DD-r2SCANH with spin-orbit coupling gives CuAl<sub>3</sub>PN<sub>5</sub> (P2<sub>1</sub>) a smallest vertical gap relative to the band gap E<sub>g</sub>, both from DD-r2SCANH of 0.22 eV.
DD-r2SCANH with spin-orbit coupling gives Ca2Y2Se5 (P-3m1) a smallest vertical gap relative to the band gap E<sub>g</sub>, both from DD-r2SCANH of 0.58 eV.
DD-r2SCANH with spin-orbit coupling predicts that LiSr<sub>2</sub>BiSe (P6<sub>3</sub>/mmc) has a smallest vertical gap relative to the band gap E<sub>g</sub>, both from DD-r2SCANH of 0.32 eV.
DD-r2SCANH with spin-orbit coupling predicts that monoclinic GaTe has a smallest vertical gap relative to the band gap E<sub>g</sub>, both from DD-r2SCANH of 0.03 eV.
DD-r2SCANH with spin-orbit coupling predicts that Tl<sub>3</sub>NbS<sub>4</sub> (Pnma) has a smallest vertical gap relative to the band gap E<sub>g</sub>, both from DD-r2SCANH of 0.07 eV.
DD-r2SCANH with spin-orbit coupling gives Ba2Al3O6 (I-43m) a smallest vertical gap relative to the band gap E<sub>g</sub>, both from DD-r2SCANH of 0.00 eV.
DD-r2SCANH with spin-orbit coupling gives Sr<sub>2</sub>NCl (R-3m) a smallest vertical gap relative to the band gap E<sub>g</sub>, both from DD-r2SCANH of 0.00 eV.
DD-r2SCANH with spin-orbit coupling gives HgHfSe<sub>2</sub> (P-3m1) a smallest vertical gap relative to the band gap E<sub>g</sub>, both from DD-r2SCANH of 0.51 eV.